First-principles data

| compound | space group | theory | result |
|---|---|---|---|
| MgHf<sub>2</sub>O<sub>5</sub> (magnesium hafnium oxide) | Imm2, orthorhombic | DFT-HSE06 | magnetic moment 0.0 μB per atom |
| LiSbO3 | R-3 | an optimally tuned hybrid (PBE-based) | tuned SR EXX fraction 26.9 %; second central moment of the Wannier function used in the tuning procedure 0.91 Å² |
| TiFeH<sub>3</sub> (titanium iron hydride) | P4mm, tetragonal | DFT-r2SCAN | magnetic moment 0.0 μB per atom |
| (111) intermetallic YRu<sub>2</sub> surface | Fd-3m, cubic | DFT-r2SCAN | γ<sub>surf</sub> 1.9 J/m² |
| magnesium thioaluminate | R3m, rhombohedral | r2SCAN+rVV10 | E<sub>form</sub> -1.2 eV/atom |
| ZnAl<sub>3</sub>SiN<sub>5</sub> | P1, triclinic | DFT-r2SCAN | calculated E<sub>gap</sub> 4.4 eV |
| Fe<sub>6</sub>GaAs (iron gallium arsenide) | P4/mmm, tetragonal | DFT-PBE | magnetic moment 1.4 μB per atom |
| Li<sub>3</sub>PaSe<sub>4</sub> (lithium protactinium selenide) | C2/m, monoclinic | r2SCAN+rVV10 | calculated E<sub>gap</sub> 1.6 eV |